Simulation summary

Y-substituted GaN in the layered hexagonal phase, kept flat, with Y at 33.3% cation-site occupancy, epitaxial constraint: wurtzite-phase (0001), biaxial strain +1%, single quasirandom configuration, Ga32Y16N48 by DFT-LDA (remark: not checked against measurements) => energy relative to the wurtzite film 280.9 meV per formula unit
CH3OH(ads) → CH3(ads) + OH(ads) on mixed-terminated (Al/Sc) Al3Sc(111) by harmonic transition-state theory on r2SCAN+rVV10//rev-vdW-DF2 (remark: the same calculation in rev-vdW-DF2 missed its lab check on barriers) => log10 k_fwd (s⁻¹) at 200 °C 2.1, log10 k_fwd (s⁻¹) at 300 °C 4.1, log10 k_fwd (s⁻¹) at 400 °C 5.4, log10(k_rev/s⁻¹) at 300 °C, per site at unit coverages -10.1, reactive sticking coefficient at 300 °C (log10) -3.5
single Ru_Si defect 3.1 Å beneath the Si-terminated PtSi(011) surface, axes chosen so that b < a < c by BEEF-vdW on rescaled rev-vdW-DF2 geometries (remark: the same calculation in rev-vdW-DF2 missed its lab check on pure metals) => substitution energy of Ru for Si relative to bulk Ru and bulk Si 2.10 eV, segregation energy E_seg with respect to the same type of site at a depth of 5.1 Å (negative if this site is favoured) -0.21 eV
the aqueous half-reaction [Co(C2H3O2)(H2O)5]²⁺ + e⁻ ⇌ [Co(C2H3O2)(H2O)5]⁺, ligand, in any protonation state: acetate by ωB97M-V/C-PCM//B3LYP-D4 with no outer waters and a literature proton hydration energy (remark: the same calculation in ωB97M-V/SMD missed its lab check) => E° vs SHE 2.69 V
the third transition state in the aqueous cleavage of the Si-Ge bond of SiF3-GeH3 (a cluster model of SiGe) by OH⁻, 3 further explicit waters, etchant at 1 mol/L, associative path; at this point: Si-Ge breaks by B3LYP-D4/C-PCM => Si(central)–Ge(leaving) bond length 3.338 angstrom, imaginary frequency (absolute value) 93 cm^-1
amorphous 1:3:6 indium-gallium-zinc oxide, O atom (bonded to 1 Ga and 3 Zn; 2.89 Å from the defect) at an O vacancy holding two H (charge +2; as one H on metal and a hydroxyl; the missing O was bonded to 1 In, 1 Ga and 1 Zn; nearest metals Ga at 2.1 Å, Zn at 2.5 Å, In at 2.7 Å, Zn at 3.3 Å and Ga at 3.5 Å) by LAK on r2SCAN geometries (remark: such values missed their lab check; a learned potential made the glass) => ¹⁷O NMR quadrupolar coupling parameter C_Q -1.39 MHz
clean W(110), reaction MoCp2H2 → C10H11Mo* + H* (by C-H scission; MoCp2H2 = bis(cyclopentadienyl)dihydridomolybdenum) at a full inhibitor layer of (dimethylamino)trimethylsilane (bound by SiMe3(NMe2) → SiC5H14N* + ½ H2; 2.0 per nm²), A = 1.48 nm², P = 10 Pa by transition-state theory on rev-vdW-DF2//r2SCAN+rVV10 (remark: not checked against measurements; from a constrained structure, not a true saddle; other bonds change too; the inhibitors move aside, over an unknown barrier; the top may be a constrained point on the way into the layer; with estimated vibrations) => log10 of the net rate per site in s⁻¹ at 150 °C, ignoring competing reactions -19.9, log10 of the net rate per site in s⁻¹ at 250 °C, ignoring competing reactions -16.3, log10 of the net rate per site in s⁻¹ at 350 °C, ignoring competing reactions -13.7
Co-Al compound CoAl (Pm-3m), freestanding 1.87 nm (111) film, 23 atomic layers, Al-terminated on both sides, T = 300 K, transport along [10-1] by RPBE on rescaled PBEsol geometries (remark: not checked against measurements) => width-normalized ballistic conductance 10.7 G₀/nm, ballistic Landauer conductance per cross-sectional area G/A 0.434 ×10¹⁵ S/m², Sharvin conductance per unit area relative to the bulk value 1.04, ratio of electrical conductivity to that of the bulk for a common constant relaxation time 0.800